DFT results

| compound | system | method | remark | defect relaxation volume for q = 0 [Å^3] |
|---|---|---|---|---|
| bixbyite Y2O3 | iron-on-yttrium substitution (Fe_Y), in its lowest form at each charge | DD-r2SCAN | not checked against measurements | -12.2 |